First-principles data

Pd₅B (space group Cm); r2SCAN; free-carrier plasma frequency 4.75 eV; rms Fermi velocity ⟨v_F²⟩^(1/2) 4.60 ×10⁵ m/s; product of resistivity and mean free path 11.0 ×10⁻¹⁶ Ω m²; lowest Drude plasma frequency 3.88 eV; max. plasma freq. 5.82 eV; ρλ along the most favorable axis 6.93 ×10⁻¹⁶ Ω m²
Hf₂BiP (space group R3m); r2SCAN; free-carrier plasma frequency 1.59 eV; rms Fermi velocity ⟨v_F²⟩^(1/2) 4.83 ×10⁵ m/s; product of resistivity and mean free path 99.6 ×10⁻¹⁶ Ω m²; lowest Drude plasma frequency 1.28 eV; max. plasma freq. 1.73 eV; ρλ along the most favorable axis 87.5 ×10⁻¹⁶ Ω m²
ScFe4Ga8 (space group I4/mmm); r2SCAN; free-carrier plasma frequency 4.29 eV; rms Fermi velocity ⟨v_F²⟩^(1/2) 4.72 ×10⁵ m/s; product of resistivity and mean free path 14.2 ×10⁻¹⁶ Ω m²; lowest Drude plasma frequency 3.47 eV; max. plasma freq. 4.65 eV; ρλ along the most favorable axis 12.0 ×10⁻¹⁶ Ω m²
Y4Rh9Si5 (space group R-3m); r2SCAN; free-carrier plasma frequency 3.32 eV; rms Fermi velocity ⟨v_F²⟩^(1/2) 4.08 ×10⁵ m/s; product of resistivity and mean free path 20.5 ×10⁻¹⁶ Ω m²; lowest Drude plasma frequency 2.27 eV; max. plasma freq. 4.77 eV; ρλ along the most favorable axis 11.8 ×10⁻¹⁶ Ω m²
MgRhAl5 (space group P4/mmm); r2SCAN; free-carrier plasma frequency 5.24 eV; rms Fermi velocity ⟨v_F²⟩^(1/2) 7.55 ×10⁵ m/s; product of resistivity and mean free path 14.6 ×10⁻¹⁶ Ω m²; lowest Drude plasma frequency 5.20 eV; max. plasma freq. 5.32 eV; ρλ along the most favorable axis 13.3 ×10⁻¹⁶ Ω m²
NiPdAgIn (space group F-43m); r2SCAN; free-carrier plasma frequency 6.56 eV; rms Fermi velocity ⟨v_F²⟩^(1/2) 7.28 ×10⁵ m/s; product of resistivity and mean free path 8.55 ×10⁻¹⁶ Ω m²
ScAuZn2 (space group Fm-3m); r2SCAN; free-carrier plasma frequency 4.86 eV; rms Fermi velocity ⟨v_F²⟩^(1/2) 7.22 ×10⁵ m/s; product of resistivity and mean free path 15.3 ×10⁻¹⁶ Ω m²
Ba₂Sr (space group I4/mmm); r2SCAN; free-carrier plasma frequency 1.91 eV; rms Fermi velocity ⟨v_F²⟩^(1/2) 3.46 ×10⁵ m/s; product of resistivity and mean free path 50.5 ×10⁻¹⁶ Ω m²; lowest Drude plasma frequency 1.69 eV; max. plasma freq. 2.28 eV; ρλ along the most favorable axis 36.6 ×10⁻¹⁶ Ω m²
ScTiIr₂ (space group P4/mmm); r2SCAN; free-carrier plasma frequency 5.43 eV; rms Fermi velocity ⟨v_F²⟩^(1/2) 4.59 ×10⁵ m/s; product of resistivity and mean free path 8.28 ×10⁻¹⁶ Ω m²; lowest Drude plasma frequency 3.78 eV; max. plasma freq. 6.09 eV; ρλ along the most favorable axis 6.64 ×10⁻¹⁶ Ω m²
Y3Ni2Zn (space group P4/mmm); r2SCAN; free-carrier plasma frequency 4.44 eV; rms Fermi velocity ⟨v_F²⟩^(1/2) 4.68 ×10⁵ m/s; product of resistivity and mean free path 12.4 ×10⁻¹⁶ Ω m²; lowest Drude plasma frequency 3.04 eV; max. plasma freq. 4.99 eV; ρλ along the most favorable axis 10.0 ×10⁻¹⁶ Ω m²
NbRh3 (space group P63/mmc); r2SCAN; free-carrier plasma frequency 5.35 eV; rms Fermi velocity ⟨v_F²⟩^(1/2) 5.19 ×10⁵ m/s; product of resistivity and mean free path 9.30 ×10⁻¹⁶ Ω m²; lowest Drude plasma frequency 5.26 eV; max. plasma freq. 5.54 eV; ρλ along the most favorable axis 8.37 ×10⁻¹⁶ Ω m²
Y₂NiPt₄Ga₃ (space group P4̄m2); r2SCAN; free-carrier plasma frequency 3.85 eV; rms Fermi velocity ⟨v_F²⟩^(1/2) 4.60 ×10⁵ m/s; product of resistivity and mean free path 16.1 ×10⁻¹⁶ Ω m²; lowest Drude plasma frequency 3.08 eV; max. plasma freq. 4.18 eV; ρλ along the most favorable axis 13.8 ×10⁻¹⁶ Ω m²
AuGaSn (space group F-43m); r2SCAN; free-carrier plasma frequency 7.05 eV; rms Fermi velocity ⟨v_F²⟩^(1/2) 11.8 ×10⁵ m/s; product of resistivity and mean free path 12.0 ×10⁻¹⁶ Ω m²
NbOsTe₄ (space group Pmn2₁); r²SCAN+rVV10; free-carrier plasma frequency 1.67 eV; rms Fermi velocity ⟨v_F²⟩^(1/2) 2.79 ×10⁵ m/s; product of resistivity and mean free path 53.8 ×10⁻¹⁶ Ω m²; lowest Drude plasma frequency 0.92 eV; max. plasma freq. 2.54 eV; ρλ along the most favorable axis 25.4 ×10⁻¹⁶ Ω m²
CaMgZn₂Al (space group I4̄m2); r2SCAN; free-carrier plasma frequency 6.24 eV; rms Fermi velocity ⟨v_F²⟩^(1/2) 8.17 ×10⁵ m/s; product of resistivity and mean free path 10.8 ×10⁻¹⁶ Ω m²; lowest Drude plasma frequency 6.12 eV; max. plasma freq. 6.47 eV; ρλ along the most favorable axis 10.6 ×10⁻¹⁶ Ω m²
Ti6Co7 (space group R-3m); r2SCAN; free-carrier plasma frequency 2.28 eV; rms Fermi velocity ⟨v_F²⟩^(1/2) 1.86 ×10⁵ m/s; product of resistivity and mean free path 19.5 ×10⁻¹⁶ Ω m²; lowest Drude plasma frequency 1.67 eV; max. plasma freq. 2.53 eV; ρλ along the most favorable axis 16.0 ×10⁻¹⁶ Ω m²
Sr₅Bi₃O₁₂ (space group P1̄); r2SCAN; free-carrier plasma frequency 1.20 eV; rms Fermi velocity ⟨v_F²⟩^(1/2) 2.43 ×10⁵ m/s; product of resistivity and mean free path 85.6 ×10⁻¹⁶ Ω m²; lowest Drude plasma frequency 0.32 eV; max. plasma freq. 1.79 eV; ρλ along the most favorable axis 38.3 ×10⁻¹⁶ Ω m²
Hf₃Mn₂Co₇ (space group R3̄m); r2SCAN; free-carrier plasma frequency 2.85 eV; rms Fermi velocity ⟨v_F²⟩^(1/2) 2.27 ×10⁵ m/s; product of resistivity and mean free path 16.9 ×10⁻¹⁶ Ω m²; lowest Drude plasma frequency 2.76 eV; max. plasma freq. 2.90 eV; ρλ along the most favorable axis 16.2 ×10⁻¹⁶ Ω m²
Au3Bi (space group R-3m); r2SCAN; free-carrier plasma frequency 3.61 eV; rms Fermi velocity ⟨v_F²⟩^(1/2) 5.41 ×10⁵ m/s; product of resistivity and mean free path 21.7 ×10⁻¹⁶ Ω m²; lowest Drude plasma frequency 3.46 eV; max. plasma freq. 3.91 eV; ρλ along the most favorable axis 19.5 ×10⁻¹⁶ Ω m²
MgRh₄Si₆ (space group I4̄2m); r2SCAN; free-carrier plasma frequency 3.18 eV; rms Fermi velocity ⟨v_F²⟩^(1/2) 7.47 ×10⁵ m/s; product of resistivity and mean free path 37.0 ×10⁻¹⁶ Ω m²; lowest Drude plasma frequency 1.81 eV; max. plasma freq. 3.67 eV; ρλ along the most favorable axis 27.7 ×10⁻¹⁶ Ω m²
HfTiAg₄ (space group P4/mmm); r2SCAN; free-carrier plasma frequency 2.82 eV; rms Fermi velocity ⟨v_F²⟩^(1/2) 3.92 ×10⁵ m/s; product of resistivity and mean free path 26.1 ×10⁻¹⁶ Ω m²; lowest Drude plasma frequency 2.10 eV; max. plasma freq. 3.11 eV; ρλ along the most favorable axis 21.3 ×10⁻¹⁶ Ω m²
SrAgZnAl2 (space group Imm2); r2SCAN; free-carrier plasma frequency 5.51 eV; rms Fermi velocity ⟨v_F²⟩^(1/2) 7.45 ×10⁵ m/s; product of resistivity and mean free path 12.7 ×10⁻¹⁶ Ω m²; lowest Drude plasma frequency 5.24 eV; max. plasma freq. 5.69 eV; ρλ along the most favorable axis 12.1 ×10⁻¹⁶ Ω m²
FeCo₂Ir (space group P4/mmm); r2SCAN; free-carrier plasma frequency 6.46 eV; rms Fermi velocity ⟨v_F²⟩^(1/2) 5.31 ×10⁵ m/s; product of resistivity and mean free path 7.29 ×10⁻¹⁶ Ω m²; lowest Drude plasma frequency 6.35 eV; max. plasma freq. 6.52 eV; ρλ along the most favorable axis 7.22 ×10⁻¹⁶ Ω m²
La6Au3N2 (space group I4/mmm); r2SCAN; free-carrier plasma frequency 3.03 eV; rms Fermi velocity ⟨v_F²⟩^(1/2) 3.00 ×10⁵ m/s; product of resistivity and mean free path 18.3 ×10⁻¹⁶ Ω m²; lowest Drude plasma frequency 0.91 eV; max. plasma freq. 3.66 eV; ρλ along the most favorable axis 12.8 ×10⁻¹⁶ Ω m²
CaPdP (space group Pmc2₁); r2SCAN; free-carrier plasma frequency 0.35 eV; rms Fermi velocity ⟨v_F²⟩^(1/2) 1.79 ×10⁵ m/s; product of resistivity and mean free path 799 ×10⁻¹⁶ Ω m²; lowest Drude plasma frequency 0.27 eV; max. plasma freq. 0.46 eV; ρλ along the most favorable axis 511 ×10⁻¹⁶ Ω m²
Y₃Ir₅B₂ (space group P4/mbm); r2SCAN; free-carrier plasma frequency 3.12 eV; rms Fermi velocity ⟨v_F²⟩^(1/2) 5.08 ×10⁵ m/s; product of resistivity and mean free path 27.5 ×10⁻¹⁶ Ω m²; lowest Drude plasma frequency 2.60 eV; max. plasma freq. 3.95 eV; ρλ along the most favorable axis 16.3 ×10⁻¹⁶ Ω m²
YReB4 (space group Pbam); r2SCAN; free-carrier plasma frequency 2.40 eV; rms Fermi velocity ⟨v_F²⟩^(1/2) 2.97 ×10⁵ m/s; product of resistivity and mean free path 27.9 ×10⁻¹⁶ Ω m²; lowest Drude plasma frequency 1.80 eV; max. plasma freq. 2.80 eV; ρλ along the most favorable axis 21.0 ×10⁻¹⁶ Ω m²
Ba₂Au₆GaSi₂ (space group R3̄m); r2SCAN; free-carrier plasma frequency 3.18 eV; rms Fermi velocity ⟨v_F²⟩^(1/2) 5.33 ×10⁵ m/s; product of resistivity and mean free path 28.7 ×10⁻¹⁶ Ω m²; lowest Drude plasma frequency 2.99 eV; max. plasma freq. 3.27 eV; ρλ along the most favorable axis 26.8 ×10⁻¹⁶ Ω m²
Sr₃Sn₄Bi (space group I4/mcm); r2SCAN; free-carrier plasma frequency 2.08 eV; rms Fermi velocity ⟨v_F²⟩^(1/2) 3.20 ×10⁵ m/s; product of resistivity and mean free path 40.1 ×10⁻¹⁶ Ω m²; lowest Drude plasma frequency 1.94 eV; max. plasma freq. 2.14 eV; ρλ along the most favorable axis 39.6 ×10⁻¹⁶ Ω m²
CaYRhAg (space group P4mm); r2SCAN; free-carrier plasma frequency 4.97 eV; rms Fermi velocity ⟨v_F²⟩^(1/2) 5.74 ×10⁵ m/s; product of resistivity and mean free path 12.6 ×10⁻¹⁶ Ω m²; lowest Drude plasma frequency 4.72 eV; max. plasma freq. 5.43 eV; ρλ along the most favorable axis 12.1 ×10⁻¹⁶ Ω m²
Sr2Ni3PtSb4 (space group P-4m2); r2SCAN; free-carrier plasma frequency 3.90 eV; rms Fermi velocity ⟨v_F²⟩^(1/2) 4.66 ×10⁵ m/s; product of resistivity and mean free path 16.6 ×10⁻¹⁶ Ω m²; lowest Drude plasma frequency 2.94 eV; max. plasma freq. 4.30 eV; ρλ along the most favorable axis 13.8 ×10⁻¹⁶ Ω m²
MoCr₄Pt (space group F4̄3m); r2SCAN; free-carrier plasma frequency 3.59 eV; rms Fermi velocity ⟨v_F²⟩^(1/2) 2.43 ×10⁵ m/s; product of resistivity and mean free path 10.4 ×10⁻¹⁶ Ω m²